Computed values

[r2SCAN with HSE06 band edges] 4H-SiC (space group P63mc), Na on C's site, on the 2b site with 4 Si neighbours at a mean 1.88 Å (remark: an unsure finite-size correction; the host's gap may be too narrow): transition level above valence band (+3/+2) = 1.12 eV, transition level below conduction band (+3/+2) = 2.02 eV
[DD-RSH-CAM] alpha-GeTe, Coᵢ (remark: a lower state may be missing; spin-orbit coupling matters here, and is left out; less sure for a partly filled d or f shell; this method missed its lab check): transition level above valence band (+2/+1) = 0.37 eV, transition level below conduction band (+2/+1) = 0.18 eV